DFT results

orthorhombic CuCrHfSe$_{4}$ (Imma, no. 74) by r2SCAN meta-GGA → formation energy -1.02 eV/atom
triclinic Zr$_{15}$ReO$_{32}$ (P1, no. 1) by r2SCAN meta-GGA → formation energy -3.56 eV/atom